Compound & Symmetry & System & observed & Functional & Remark & Result \\
\hline
MnTiO2Br2 & Pmm2 & +2% uniaxial strain along [100] & - & rev-vdW-DF2 & - & longest center-to-vertex distance in the Br coordination polyhedron 2.618 Å; average Poisson strain -0.531 % \\
Sc$_{4}$N$_{3}$F$_{3}$ & C2 & - & - & SevenNet-0 (machine-learned potential) & - & G$_{VRH}$ 45.03 GPa; aggregate Young's modulus Y (VRH) 119.6 GPa; Poisson's ratio (Voigt–Reuss–Hill average) 0.328; polycrystalline longitudinal sound velocity 7.034 km s⁻¹; aggregate shear-wave velocity V$_{S}$ 3.555 km s⁻¹; θ$_{D}$^el 504.7 K \\
AlBNAs & P$\bar{6}$m2 & - & - & rVV10 & doubtful: it relaxed to a cell whose proportions differ from the given one's by over 8% & elastic stiffness constant C$_{13}$ 1.52 GPa; elastic stiffness constant C$_{33}$ 25.68 GPa; elastic stiffness constant C$_{44}$ 6.24 GPa; Poisson's ratio (Voigt–Reuss–Hill average) 0.248 \\
Co$_{2}$Ni$_{2}$GeSi$_{3}$ & Pm & (001) plane strained biaxially by -0.5% & - & PBE & - & lattice parameter along the a axis 5.235 Å; cell parameter along the b axis 3.194 Å; unit-cell parameter c 5.911 Å; ρ 6.588 g cm⁻³; mean nearest-neighbour distance 2.293 Å; minimum first-shell distance around Ge 2.349 Å \\
Ta5NbN6 & P-6 & +2.4% uniaxial strain along [11-20] & - & LAK & - & density of states within about 0.4 eV of the Fermi energy 0.091 states/eV per atom; strain energy 8.891 meV atom⁻¹; uniaxial stress σ (positive in tension) 10.20 GPa \\
YScO$_{3}$ & P3m1 & - & - & PBE0 & - & calculated direct band gap 6.550 eV \\
MgZnGeO$_{4}$ & I2$_{1}$2$_{1}$2$_{1}$ & - & - & MACE-MPA-0 (machine-learned potential) & - & atomic volume 13 Å3/atom \\
zincochromite (ZnCr$_{2}$O$_{4}$) & - & (001) plane strained biaxially by +1.2% & - & MACE-MPA-0 (machine-learned potential) & not the ground state & strain energy 2.067 meV atom⁻¹; mean biaxial stress (tension positive) 2.548 GPa \\
MnVAs$_{2}$Br$_{2}$ & Pm & at 1 GPa & - & PBE & - & magnetization M 0.6 Bohr magnetons per atom \\
ordered Hf$_{0.5}$Ti$_{0.5}$Si & P2$_{1}$/m & - & - & SCAN & doubtful: it includes the strain energy of another functional's geometry & heat of formation -0.8 eV per atom \\
Hf4TiCN4 & R3m & - & - & PBE & - & heat of formation -1.6 eV per atom \\
ordered PbS$_{0.25}$Se$_{0.75}$ & Pmmm & - & - & PET-OMAD-S (machine-learned potential) & - & bulk modulus K 49 GPa \\
Hf5N5O2 & C2/m & -1.5% uniaxial strain along [010], other dimensions held & - & r²SCAN & - & density of states within about 0.4 eV of the Fermi energy 0.094 states/eV per atom; strain energy 5.058 meV atom⁻¹; uniaxial stress σ (positive in tension) -9.213 GPa \\
PdMn & Pm$\bar{3}$m & constrained to the NiMn lattice & unstrained PdMn (P4/mmm): band gap = 0 eV (metallic, no gap) & r²SCAN & - & calculated energy gap 0.0 eV \\
Li$_{2}$Mg$_{3}$As$_{2}$Te & P4/mmm & - & - & PBE & - & atomic volume 21 Å3/atom \\
PbSi$_{3}$C & C2/m & - & - & PBE & - & ρ 5.303 g cm⁻³; mean nearest-neighbour distance 2.112 Å; lattice parameter along the a axis 11.19 Å; cell parameter along the b axis 3.120 Å; unit-cell parameter c 12.15 Å; angle between the a and c axes of the conventional cell 116.3 ° \\